First-principles data

Li$_2$GeMoN$_4$ in I$\bar{4}$, tetragonal, (001) plane strained biaxially by +1% by r²SCAN -> lowest optical phonon at the zone centre (negative if imaginary) 245.5 cm⁻¹